Within r2SCAN+rVV10, the etch step (*Ge)GeCl3 → *GeCl + GeCl2(g) (GeCl2 leaving; once the site has reacted with 2 HCl) on Ge(100)-(2×1), with one Cl on each dimer atom (1.28 nm² cell) (remark: includes the strain of a crowded layer) is found to have a Ge-Cl distance of the newly formed bond in the product of 2.20 Å.